Relaxed structures from a DFT study of these cases:
- (1-ethyl-1,4-cyclohexadiene)(ethylbenzene)ruthenium adsorbed on bare Co(0001)
- the reaction Ru(PhEt)(Et-chd) → Ru(Et-chd)* + PhEt* (Ru(PhEt)(Et-chd) = (1-ethyl-1,4-cyclohexadiene)(ethylbenzene)ruthenium) on bare Co(0001)
- the reaction Ru(PhEt)(Et-chd) → Ru(PhEt)* + Et-chd* (Ru(PhEt)(Et-chd) = (1-ethyl-1,4-cyclohexadiene)(ethylbenzene)ruthenium) on bare Co(0001)

They can include metastable forms and reference structures, such as a clean host or a free molecule. Learned potentials proposed many of the starting structures, and made any amorphous part.

A slab (C16Co112H22Ru, net moment 201.7 μB), relaxed in r2SCAN+rVV10 with the first 56 atoms held:
151
Lattice="13.0347 0 0 -6.5174 11.2884 0 0 0 27.5" pbc="T T F"
Co 3.724 0.537 6
Co 10.242 0.537 6
Co -0.466 1.344 6
Co 6.052 1.344 6
Co 1.862 2.15 6
Co 8.38 2.15 6
Co 4.19 2.957 6
Co 10.707 2.957 6
Co 0 3.763 6
Co 6.517 3.763 6
Co 2.328 4.569 6
Co 8.845 4.569 6
Co -1.862 5.375 6
Co 4.655 5.375 6
Co 0.465 6.182 6
Co 6.983 6.182 6
Co -3.724 6.988 6
Co 2.793 6.988 6
Co -1.397 7.794 6
Co 5.121 7.794 6
Co 0.931 8.601 6
Co 7.448 8.601 6
Co -3.259 9.407 6
Co 3.259 9.407 6
Co -0.931 10.213 6
Co 5.586 10.213 6
Co -5.121 11.02 6
Co 1.397 11.02 6
Co 5.121 0.269 8.001
Co 11.638 0.269 8.001
Co 0.931 1.075 8.001
Co 7.448 1.075 8.001
Co 3.259 1.881 8.001
Co 9.776 1.881 8.001
Co -0.931 2.688 8.001
Co 5.586 2.688 8.001
Co 1.397 3.494 8.001
Co 7.914 3.494 8.001
Co 3.724 4.3 8.001
Co 10.242 4.3 8.001
Co -0.465 5.107 8.001
Co 6.052 5.107 8.001
Co 1.862 5.913 8.001
Co 8.38 5.913 8.001
Co -2.328 6.719 8.001
Co 4.19 6.719 8.001
Co 0 7.526 8.001
Co 6.517 7.526 8.001
Co -4.19 8.332 8.001
Co 2.328 8.332 8.001
Co -1.862 9.138 8.001
Co 4.655 9.138 8.001
Co 0.466 9.945 8.001
Co 6.983 9.945 8.001
Co -3.724 10.751 8.001
Co 2.793 10.751 8.001
Co 10.24 0.537 10.043
Co 1.86 2.151 10.049
Co 6.504 3.755 10.038
Co -1.847 5.388 10.019
Co 4.648 5.367 10.048
Co -1.385 7.8 10.049
Co 3.713 0.523 10.063
Co 6.055 1.339 10.066
Co -0.475 1.359 10.057
Co 8.38 2.156 10.076
Co 4.181 2.946 10.06
Co 10.695 2.954 10.069
Co -0.011 3.761 10.072
Co 2.32 4.567 10.058
Co 8.836 4.575 10.07
Co 0.475 6.185 10.061
Co 6.986 6.191 10.094
Co -3.73 6.985 10.081
Co 2.794 6.991 10.055
Co 5.143 7.783 10.069
Co 0.942 8.607 10.061
Co -3.266 9.398 10.067
Co 3.273 9.405 10.056
Co -0.927 10.215 10.053
Co 5.61 10.213 10.073
Co -5.135 11.012 10.083
Co 1.398 11.027 10.065
Co 7.447 8.602 10.165
Co 5.116 0.269 11.979
Co 11.623 0.284 11.956
Co 0.909 1.113 11.963
Co 7.448 1.077 12.021
Co 3.244 1.868 11.981
Co 9.768 1.856 12.036
Co -0.957 2.699 12.037
Co 5.559 2.665 11.98
Co 1.385 3.495 11.987
Co 7.844 3.515 12.011
Co 3.704 4.291 11.978
Co 10.291 4.37 11.956
Co -0.441 5.112 11.986
Co 6.018 5.078 11.955
Co 1.863 5.908 11.991
Co -2.279 6.714 11.957
Co 4.167 6.7 11.966
Co 0.021 7.531 11.982
Co 2.333 8.332 11.987
Co -1.816 9.147 11.965
Co 4.662 9.125 11.963
Co 0.48 9.952 11.987
Co -3.749 10.735 12.001
Co 2.79 10.743 11.971
Co 8.367 5.908 12.077
Co 6.485 7.484 12.132
Co -4.102 8.311 12.065
Co 6.961 9.989 12.154
Ru 9.387 3.372 13.873
C 7.38 7.154 14.089
C -4.286 7.628 14.058
C -4.019 9.03 14.054
C -5.118 9.975 14.106
C 6.309 8.092 14.152
C 6.568 9.519 14.198
H 5.883 3.583 14.404
H 7.204 6.14 14.437
H -3.502 6.954 14.39
H -3.041 9.368 14.385
H 5.352 7.754 14.538
H -4.9 10.975 14.473
H 12.2 0.135 14.592
H 4.544 10.082 14.599
C 5.553 10.382 14.908
H 9.908 0.744 14.953
H -1.256 2.38 15.019
C 9.758 1.725 15.384
C 10.801 2.637 15.413
C 5.695 3.276 15.438
H 5.68 2.185 15.454
H 4.7 3.629 15.715
H 7.686 1.374 15.764
H -1.729 4.689 15.781
C 8.173 3.438 16.127
C 9.194 4.343 16.073
H 8.96 5.402 16.128
C 8.505 1.966 16.179
C 10.642 3.92 16.186
H 6.702 4.956 16.346
C 6.754 3.863 16.365
C 5.685 10.277 16.429
H 5.536 9.248 16.763
H 6.677 10.597 16.756
H 4.943 10.906 16.923
H 8.62 1.644 17.23
H -2.114 3.791 17.247
H 6.519 3.569 17.399

A slab (C16Co112H22Ru, net moment 200.6 μB), relaxed in r2SCAN+rVV10 with the first 56 atoms held:
151
Lattice="13.0347 0 0 -6.5174 11.2884 0 0 0 27.5" pbc="T T F"
Co 3.724 0.538 6
Co 10.242 0.538 6
Co -0.466 1.344 6
Co 6.052 1.344 6
Co 1.862 2.15 6
Co 8.38 2.15 6
Co 4.19 2.956 6
Co 10.707 2.956 6
Co 0 3.763 6
Co 6.517 3.763 6
Co 2.328 4.569 6
Co 8.845 4.569 6
Co -1.862 5.375 6
Co 4.655 5.375 6
Co 0.466 6.182 6
Co 6.983 6.182 6
Co -3.724 6.988 6
Co 2.793 6.988 6
Co -1.397 7.794 6
Co 5.121 7.794 6
Co 0.931 8.601 6
Co 7.448 8.601 6
Co -3.259 9.407 6
Co 3.259 9.407 6
Co -0.931 10.213 6
Co 5.586 10.213 6
Co -5.121 11.02 6
Co 1.397 11.02 6
Co 5.121 0.269 8.001
Co 11.638 0.269 8.001
Co 0.931 1.075 8.001
Co 7.448 1.075 8.001
Co 3.259 1.881 8.001
Co 9.776 1.881 8.001
Co -0.931 2.688 8.001
Co 5.586 2.688 8.001
Co 1.397 3.494 8.001
Co 7.914 3.494 8.001
Co 3.724 4.3 8.001
Co 10.242 4.3 8.001
Co -0.466 5.107 8.001
Co 6.052 5.107 8.001
Co 1.862 5.913 8.001
Co 8.38 5.913 8.001
Co -2.328 6.719 8.001
Co 4.19 6.719 8.001
Co 0 7.526 8.001
Co 6.517 7.526 8.001
Co -4.19 8.332 8.001
Co 2.328 8.332 8.001
Co -1.862 9.138 8.001
Co 4.655 9.138 8.001
Co 0.466 9.945 8.001
Co 6.983 9.945 8.001
Co -3.724 10.751 8.001
Co 2.793 10.751 8.001
Co 10.242 0.538 10.044
Co -0.472 1.35 10.047
Co 8.82 4.578 10.05
Co -1.848 5.386 10.032
Co -1.383 7.798 10.048
Co -0.924 10.218 10.049
Co 3.714 0.526 10.062
Co 6.052 1.337 10.06
Co 1.858 2.147 10.051
Co 8.372 2.164 10.072
Co 4.188 2.945 10.065
Co 10.707 2.96 10.078
Co -0.004 3.772 10.061
Co 6.514 3.754 10.058
Co 2.328 4.564 10.06
Co 4.649 5.365 10.051
Co 0.472 6.181 10.069
Co 6.971 6.193 10.071
Co -3.729 6.999 10.07
Co 2.792 6.985 10.055
Co 5.134 7.789 10.072
Co 0.939 8.602 10.06
Co -3.264 9.396 10.068
Co 3.27 9.403 10.057
Co 5.603 10.214 10.083
Co -5.136 11.002 10.085
Co 1.403 11.025 10.058
Co 7.444 8.603 10.166
Co 10.22 4.385 11.95
Co 5.119 0.27 11.98
Co 11.615 0.319 11.972
Co 0.931 1.095 11.966
Co 7.448 1.074 11.989
Co 3.255 1.872 11.987
Co 9.754 1.856 12.017
Co -0.904 2.689 12.024
Co 5.591 2.674 11.989
Co 1.402 3.495 11.978
Co 7.941 3.493 12.04
Co 3.721 4.286 11.988
Co -0.476 5.084 12.013
Co 6.034 5.052 11.959
Co 1.851 5.898 11.992
Co 8.356 5.937 11.989
Co -2.296 6.729 11.963
Co 4.164 6.694 11.968
Co 0.014 7.519 11.988
Co 2.328 8.324 11.982
Co -1.813 9.147 11.957
Co 4.656 9.136 11.974
Co 0.48 9.943 11.98
Co -3.733 10.737 11.99
Co 2.789 10.744 11.972
Co 6.472 7.47 12.106
Co -4.118 8.339 12.09
Co 6.94 9.992 12.156
Ru 10.504 3.152 13.908
C 7.397 7.08 14.049
C -4.329 7.701 14.077
C 6.224 7.889 14.126
C -4.228 9.122 14.094
C 6.324 9.333 14.204
C -5.425 9.937 14.171
H 7.318 6.043 14.364
H -3.486 7.11 14.42
H -3.296 9.567 14.427
H 5.311 7.435 14.498
H 4.224 9.656 14.538
H 8.321 0.688 14.618
H -5.322 10.945 14.561
H 5.196 11.11 14.645
H -0.046 4.182 14.939
C 5.185 10.045 14.899
H 7.446 3.018 15.212
H -0.46 1.773 15.34
C -0.981 3.852 15.379
H 8.904 4.956 15.419
H 6.802 0.694 15.511
H -1.8 5.829 15.49
C 7.863 0.938 15.581
C -1.217 2.504 15.602
C 9.734 4.282 15.608
C 9.467 2.922 15.841
C 8.051 2.415 15.9
C -1.946 4.854 15.96
H 8.303 0.291 16.344
H 10.407 1.035 16.278
C 10.608 2.098 16.409
C 5.285 9.847 16.415
H 5.328 8.785 16.665
H 6.185 10.322 16.811
H 7.66 2.617 16.908
H 4.419 10.273 16.925
H -1.805 4.984 17.047
H 10.75 2.271 17.492

A slab (C16Co112H22Ru, net moment 200.5 μB), relaxed in r2SCAN+rVV10 with the first 56 atoms held:
151
Lattice="13.0347 0 0 -6.5174 11.2884 0 0 0 27.5" pbc="T T F"
Co 3.724 0.537 6
Co 10.242 0.537 6
Co -0.466 1.344 6
Co 6.052 1.344 6
Co 1.862 2.15 6
Co 8.38 2.15 6
Co 4.19 2.957 6
Co 10.707 2.957 6
Co 0 3.763 6
Co 6.517 3.763 6
Co 2.328 4.569 6
Co 8.845 4.569 6
Co -1.862 5.375 6
Co 4.655 5.375 6
Co 0.465 6.182 6
Co 6.983 6.182 6
Co -3.724 6.988 6
Co 2.793 6.988 6
Co -1.397 7.794 6
Co 5.121 7.794 6
Co 0.931 8.601 6
Co 7.448 8.601 6
Co -3.259 9.407 6
Co 3.259 9.407 6
Co -0.931 10.213 6
Co 5.586 10.213 6
Co -5.121 11.02 6
Co 1.397 11.02 6
Co 5.121 0.269 8.001
Co 11.638 0.269 8.001
Co 0.931 1.075 8.001
Co 7.448 1.075 8.001
Co 3.259 1.881 8.001
Co 9.776 1.881 8.001
Co -0.931 2.688 8.001
Co 5.586 2.688 8.001
Co 1.397 3.494 8.001
Co 7.914 3.494 8.001
Co 3.724 4.3 8.001
Co 10.242 4.3 8.001
Co -0.465 5.107 8.001
Co 6.052 5.107 8.001
Co 1.862 5.913 8.001
Co 8.38 5.913 8.001
Co -2.328 6.719 8.001
Co 4.19 6.719 8.001
Co 0 7.526 8.001
Co 6.517 7.526 8.001
Co -4.19 8.332 8.001
Co 2.328 8.332 8.001
Co -1.862 9.138 8.001
Co 4.655 9.138 8.001
Co 0.466 9.945 8.001
Co 6.983 9.945 8.001
Co -3.724 10.751 8.001
Co 2.793 10.751 8.001
Co 10.248 0.538 10.047
Co 0.961 8.576 10.034
Co -0.97 10.218 10.01
Co 3.714 0.536 10.073
Co 6.056 1.331 10.077
Co -0.469 1.35 10.054
Co 8.372 2.14 10.069
Co 1.864 2.159 10.061
Co 4.195 2.957 10.063
Co 10.701 2.954 10.064
Co -0.003 3.761 10.066
Co 6.517 3.752 10.062
Co 2.329 4.572 10.063
Co 8.843 4.566 10.052
Co -1.867 5.377 10.059
Co 4.652 5.378 10.065
Co 0.466 6.169 10.056
Co 6.975 6.175 10.057
Co -3.735 7.005 10.075
Co 2.796 6.989 10.083
Co -1.39 7.796 10.058
Co 5.126 7.796 10.059
Co 7.458 8.591 10.09
Co -3.274 9.403 10.125
Co 3.249 9.401 10.085
Co 5.59 10.21 10.056
Co -5.12 11.024 10.064
Co 1.405 11.023 10.066
Co 0.383 9.888 11.883
Co 5.137 0.254 11.998
Co 11.66 0.276 11.973
Co 0.919 1.114 11.971
Co 3.269 1.889 11.986
Co 9.773 1.878 11.982
Co -0.938 2.695 11.993
Co 5.589 2.678 11.991
Co 1.398 3.505 11.991
Co 7.912 3.485 11.983
Co 3.726 4.309 11.992
Co 10.235 4.294 11.985
Co -0.461 5.105 11.989
Co 6.046 5.094 11.981
Co 1.876 5.919 11.996
Co 8.372 5.908 11.961
Co -2.335 6.702 11.967
Co 4.181 6.733 11.995
Co 0.031 7.502 11.978
Co 6.526 7.507 11.998
Co -1.835 9.096 12.015
Co 4.655 9.136 11.98
Co 6.98 9.941 11.979
Co -3.759 10.795 12.039
Co 2.848 10.785 12.03
Co 7.453 1.058 12.063
Co 2.32 8.372 12.094
Co -4.153 8.361 12.167
C -3.119 8.539 13.948
H -2.081 8.945 13.95
C -4.144 9.539 13.878
Ru 1.31 10.367 13.899
H -3.742 10.592 13.882
H 6.807 9.915 14.364
H 8.428 4.983 14.581
H -2.708 6.51 14.612
H 5.968 5.43 14.81
C -5.355 9.396 14.783
C -3.286 7.388 14.926
H 4.477 9.112 14.985
C 8.304 7.014 15.134
C 7.356 7.958 15.055
H 4.773 10.839 15.109
H 6.315 7.697 15.217
H 9.471 1.113 15.403
H 7.008 1.512 15.411
C 8.038 5.572 15.43
C 8.79 0.28 15.53
C 7.391 0.508 15.537
H 2.261 8.147 15.645
C 4.268 9.999 15.596
C 2.793 10.249 15.59
C -0.027 10.705 15.642
H -1.095 10.882 15.602
C 6.589 5.2 15.682
H -0.198 8.537 15.717
C 1.878 9.161 15.665
C 0.478 9.382 15.707
H -5.136 9.922 15.728
H 6.493 4.13 15.873
H -2.86 7.694 15.898
H 8.668 5.275 16.281
H 6.179 5.736 16.541
H 5.865 9.609 17.017
C 4.792 9.804 17.02
H 4.297 8.959 17.504
H 4.608 10.693 17.627

A slab (C16Co112H22Ru, net moment 200.3 μB), relaxed in r2SCAN+rVV10 with the first 56 atoms held:
151
Lattice="13.0347 0 0 -6.5174 11.2884 0 0 0 27.5" pbc="T T F"
Co 3.724 0.538 6
Co 10.242 0.538 6
Co -0.466 1.344 6
Co 6.052 1.344 6
Co 1.862 2.15 6
Co 8.38 2.15 6
Co 4.19 2.956 6
Co 10.707 2.956 6
Co 0 3.763 6
Co 6.517 3.763 6
Co 2.328 4.569 6
Co 8.845 4.569 6
Co -1.862 5.375 6
Co 4.655 5.375 6
Co 0.466 6.182 6
Co 6.983 6.182 6
Co -3.724 6.988 6
Co 2.793 6.988 6
Co -1.397 7.794 6
Co 5.121 7.794 6
Co 0.931 8.601 6
Co 7.448 8.601 6
Co -3.259 9.407 6
Co 3.259 9.407 6
Co -0.931 10.213 6
Co 5.586 10.213 6
Co -5.121 11.02 6
Co 1.397 11.02 6
Co 5.121 0.269 8.001
Co 11.638 0.269 8.001
Co 0.931 1.075 8.001
Co 7.448 1.075 8.001
Co 3.259 1.881 8.001
Co 9.776 1.881 8.001
Co -0.931 2.688 8.001
Co 5.586 2.688 8.001
Co 1.397 3.494 8.001
Co 7.914 3.494 8.001
Co 3.724 4.3 8.001
Co 10.242 4.3 8.001
Co -0.466 5.107 8.001
Co 6.052 5.107 8.001
Co 1.862 5.913 8.001
Co 8.38 5.913 8.001
Co -2.328 6.719 8.001
Co 4.19 6.719 8.001
Co 0 7.526 8.001
Co 6.517 7.526 8.001
Co -4.19 8.332 8.001
Co 2.328 8.332 8.001
Co -1.862 9.138 8.001
Co 4.655 9.138 8.001
Co 0.466 9.945 8.001
Co 6.983 9.945 8.001
Co -3.724 10.751 8.001
Co 2.793 10.751 8.001
Co 2.8 6.964 10.004
Co -0.937 10.223 10.022
Co 3.712 0.526 10.061
Co 10.233 0.538 10.072
Co -0.477 1.343 10.054
Co 6.055 1.34 10.052
Co 1.855 2.15 10.058
Co 8.377 2.153 10.056
Co 4.185 2.939 10.053
Co 10.699 2.958 10.065
Co -0.008 3.764 10.066
Co 6.519 3.759 10.053
Co 2.319 4.559 10.063
Co 8.842 4.582 10.056
Co -1.862 5.38 10.062
Co 4.654 5.352 10.05
Co 0.472 6.187 10.078
Co 6.971 6.196 10.087
Co -3.719 7.002 10.078
Co -1.378 7.787 10.058
Co 5.139 7.785 10.084
Co 0.929 8.604 10.071
Co 7.455 8.567 10.14
Co -3.268 9.391 10.076
Co 3.269 9.423 10.053
Co 5.592 10.204 10.064
Co -5.123 11.01 10.067
Co 1.413 11.013 10.075
Co 4.172 6.678 11.945
Co 2.397 8.263 11.927
Co -1.809 9.153 11.931
Co 5.107 0.296 11.969
Co 11.606 0.284 11.971
Co 0.918 1.097 11.965
Co 7.451 1.077 11.978
Co 3.245 1.875 11.988
Co 9.764 1.879 11.991
Co -0.943 2.69 11.992
Co 5.578 2.68 11.976
Co 1.382 3.498 11.992
Co 7.919 3.497 11.974
Co 3.71 4.272 11.97
Co 10.239 4.306 11.984
Co -0.469 5.115 11.991
Co 6.043 5.083 11.975
Co 1.856 5.909 11.999
Co 8.375 5.939 11.972
Co -2.305 6.733 11.992
Co 4.647 9.133 12
Co 0.416 9.991 12.002
Co 6.968 9.962 11.988
Co -3.724 10.741 12.006
Co 0.024 7.533 12.062
Co -4.136 8.355 12.133
Co 2.774 10.722 12.085
Co 6.467 7.509 12.198
Ru 1.529 8.995 13.914
C -4.369 9.18 14.028
C -3.953 7.82 14.11
C 6.269 8.417 14.096
H 6.933 10.49 14.112
C 6.661 7.063 14.245
H 5.223 8.657 14.312
H -3.633 9.958 14.255
H 5.855 5.056 14.393
H 8.397 5.785 14.422
H 4.653 6.338 14.421
H -2.911 7.62 14.361
C 7.256 9.498 14.476
C 8.097 6.816 14.665
H 6.415 0.843 14.792
C 5.655 6.066 14.782
H 8.131 1.169 14.921
H -1.021 9.907 15.263
C 7.292 0.68 15.428
H -0.558 7.452 15.389
C -0.014 9.554 15.45
C 0.247 8.164 15.522
C 1.046 10.499 15.519
H 7.251 9.603 15.577
H 1.773 6.631 15.726
C 1.572 7.694 15.715
C 2.373 10.012 15.704
H 3.193 10.72 15.713
H 8.147 6.879 15.768
C 2.633 8.626 15.825
H 3.65 8.272 15.929
C 5.634 6.002 16.314
H 6.868 2.379 16.701
H 4.8 5.386 16.654
H 6.551 5.566 16.713
H 5.522 7 16.749
C 7.068 1.31 16.803
H 6.216 0.853 17.31
H 7.946 1.187 17.44

A slab (C16Co112H22Ru, net moment 200.5 μB), relaxed in r2SCAN+rVV10 with the first 56 atoms held:
151
Lattice="13.0347 0 0 -6.5174 11.2884 0 0 0 27.5" pbc="T T F"
Co 3.724 0.538 6
Co 10.242 0.538 6
Co -0.466 1.344 6
Co 6.052 1.344 6
Co 1.862 2.15 6
Co 8.38 2.15 6
Co 4.19 2.956 6
Co 10.707 2.956 6
Co 0 3.763 6
Co 6.517 3.763 6
Co 2.328 4.569 6
Co 8.845 4.569 6
Co -1.862 5.375 6
Co 4.655 5.375 6
Co 0.466 6.182 6
Co 6.983 6.182 6
Co -3.724 6.988 6
Co 2.793 6.988 6
Co -1.397 7.794 6
Co 5.121 7.794 6
Co 0.931 8.601 6
Co 7.448 8.601 6
Co -3.259 9.407 6
Co 3.259 9.407 6
Co -0.931 10.213 6
Co 5.586 10.213 6
Co -5.121 11.02 6
Co 1.397 11.02 6
Co 5.121 0.269 8.001
Co 11.638 0.269 8.001
Co 0.931 1.075 8.001
Co 7.448 1.075 8.001
Co 3.259 1.881 8.001
Co 9.776 1.881 8.001
Co -0.931 2.688 8.001
Co 5.586 2.688 8.001
Co 1.397 3.494 8.001
Co 7.914 3.494 8.001
Co 3.724 4.3 8.001
Co 10.242 4.3 8.001
Co -0.466 5.107 8.001
Co 6.052 5.107 8.001
Co 1.862 5.913 8.001
Co 8.38 5.913 8.001
Co -2.328 6.719 8.001
Co 4.19 6.719 8.001
Co 0 7.526 8.001
Co 6.517 7.526 8.001
Co -4.19 8.332 8.001
Co 2.328 8.332 8.001
Co -1.862 9.138 8.001
Co 4.655 9.138 8.001
Co 0.466 9.945 8.001
Co 6.983 9.945 8.001
Co -3.724 10.751 8.001
Co 2.793 10.751 8.001
Co 3.716 0.534 10.048
Co 6.047 1.336 10.039
Co 8.376 2.156 10.05
Co 4.19 2.957 10.047
Co -1.847 5.358 10.022
Co 0.934 8.589 10.042
Co 7.418 8.597 10.024
Co 3.249 9.411 10.039
Co 5.579 10.23 10.044
Co -5.118 11.017 10.048
Co 1.386 11.016 10.045
Co 10.233 0.541 10.058
Co -0.465 1.348 10.055
Co 1.863 2.151 10.056
Co 10.704 2.953 10.05
Co 0.009 3.757 10.061
Co 6.514 3.785 10.064
Co 2.338 4.569 10.057
Co 8.838 4.595 10.094
Co 4.682 5.384 10.083
Co 0.473 6.18 10.05
Co -3.746 6.967 10.092
Co 2.815 6.981 10.066
Co -1.414 7.812 10.078
Co 5.128 7.795 10.08
Co -3.245 9.387 10.098
Co -0.952 10.183 10.095
Co 7.002 6.21 10.187
Co 5.578 2.661 11.949
Co -2.283 6.66 11.945
Co 4.614 9.204 11.94
Co 5.112 0.26 11.96
Co 11.629 0.295 11.981
Co 0.926 1.094 11.975
Co 7.444 1.058 11.964
Co 3.26 1.879 11.969
Co 9.779 1.884 11.977
Co -0.921 2.69 11.985
Co 1.408 3.496 11.988
Co 7.923 3.467 11.964
Co 3.731 4.291 11.976
Co 10.277 4.288 11.972
Co -0.444 5.098 11.974
Co 1.882 5.912 11.979
Co 4.224 6.731 12.03
Co 0.018 7.514 11.964
Co -4.271 8.338 11.991
Co 2.323 8.33 11.962
Co 0.477 9.939 11.958
Co 6.968 9.991 11.961
Co -3.732 10.754 11.981
Co 2.78 10.762 11.979
Co 6.099 5.08 12.095
Co 6.488 7.646 12.131
Co 8.428 5.833 12.317
Co -1.888 9.085 12.267
C 5.506 7.083 13.937
H -1.309 9.878 13.861
C 5.663 5.644 14.028
Ru -3.258 7.601 14.038
C 6.984 5.079 14.071
H 4.507 7.489 14.14
H -3.717 10.872 14.134
C 6.631 7.946 14.216
H 6.277 3.059 14.322
H 0.075 7.788 14.313
H 8.025 3.208 14.431
H 4.845 5.067 14.452
C 8.118 5.989 14.482
C -1.704 9.025 14.497
H 6.384 8.965 14.503
C 7.081 3.696 14.713
C 7.807 7.357 14.86
H 8.778 5.435 15.14
C -0.681 8.052 15.06
H -1.252 5.859 15.194
C -3.605 10.603 15.199
C -2.832 9.329 15.323
C -1.562 6.876 15.404
H 4.583 0.662 15.491
H -4.623 10.462 15.577
H 3.005 1.397 15.789
C 3.591 0.484 15.914
H 7.91 7.648 15.905
H -0.148 8.45 15.939
C 6.962 3.74 16.239
C -2.646 7.164 16.218
H 6.021 4.208 16.538
H 6.982 2.728 16.646
H 7.778 4.301 16.698
H -3.234 6.375 16.671
C -2.844 8.597 16.651
H 3.703 0.29 16.983
H -3.805 8.732 17.152
H -2.066 8.95 17.347
